DFT results

CHGNet 0.3.0 (machine-learned potential) predicts that ordered Sc<sub>0.5</sub>Al<sub>0.5</sub>N [P4/mmm] (uniaxially strained by -1.5% along [110]) has an energy relative to the unstrained cell of 1.306 meV/atom and a uniaxial stress, positive in tension of -2.957 GPa.
DFT (PBE) gives ScAl2N3 [P3m1] (+3% uniaxial strain along [0001], other dimensions held) an energy relative to the unstrained cell of 11.61 meV/atom and a uniaxial stress, positive in tension of 10.16 GPa.